Crystal	Space group	Theory	Result
CaIn2P2	P63/mmc	r2SCAN meta-GGA	lattice thermal conductivity along a at 300 K by the Boltzmann equation in r2SCAN 6.33 W/(m K); lattice thermal conductivity along b at 300 K by the Boltzmann equation in r2SCAN 6.33 W/(m K); lattice thermal conductivity along c at 300 K by the Boltzmann equation in r2SCAN 5.39 W/(m K); free path beyond which half of the heat is carried at 300 K by the Boltzmann equation in r2SCAN 77.1 nm; mean lattice thermal conductivity with one isotope of each element at 300 K by the Boltzmann equation in r2SCAN 6.04 W/(m K); share of the heat-carrying phonons' scattering that is by four-phonon collisions at 300 K by the Boltzmann equation in r2SCAN 5.0 %
Sc4C3	I-43d	r2SCAN meta-GGA	lattice thermal conductivity along a at 300 K by the Boltzmann equation in r2SCAN 10.55 W/(m K); lattice thermal conductivity along b at 300 K by the Boltzmann equation in r2SCAN 10.55 W/(m K); lattice thermal conductivity along c at 300 K by the Boltzmann equation in r2SCAN 10.55 W/(m K); free path beyond which half of the heat is carried at 300 K by the Boltzmann equation in r2SCAN 19.4 nm; share of the heat-carrying phonons' scattering that is by four-phonon collisions at 300 K by the Boltzmann equation in r2SCAN 12.1 %; lattice thermal conductivity in its best direction at 300 K by the Boltzmann equation in r2SCAN 10.55 W/(m K)
Cd2CaTe3	Cc, #9	r2SCAN+rVV10	lattice thermal conductivity along a at 300 K by the Boltzmann equation in r2SCAN 0.90 W/(m K); lattice thermal conductivity along b at 300 K by the Boltzmann equation in r2SCAN 0.87 W/(m K); lattice thermal conductivity along c at 300 K by the Boltzmann equation in r2SCAN 0.94 W/(m K); free path beyond which half of the heat is carried at 300 K by the Boltzmann equation in r2SCAN 14.6 nm; mean lattice thermal conductivity with one isotope of each element at 300 K by the Boltzmann equation in r2SCAN 0.91 W/(m K); share of the heat-carrying phonons' scattering that is by four-phonon collisions at 300 K by the Boltzmann equation in r2SCAN 26.6 %
Bi2Ca3Ge3O12	Ia-3d, #230	r2SCAN meta-GGA	lattice thermal conductivity along a at 300 K by the Boltzmann equation in r2SCAN 1.59 W/(m K); lattice thermal conductivity along b at 300 K by the Boltzmann equation in r2SCAN 1.59 W/(m K); lattice thermal conductivity along c at 300 K by the Boltzmann equation in r2SCAN 1.59 W/(m K); free path beyond which half of the heat is carried at 300 K by the Boltzmann equation in r2SCAN 7.2 nm; mean lattice thermal conductivity with one isotope of each element at 300 K by the Boltzmann equation in r2SCAN 1.64 W/(m K); share of the heat-carrying phonons' scattering that is by four-phonon collisions at 300 K by the Boltzmann equation in r2SCAN 6.6 %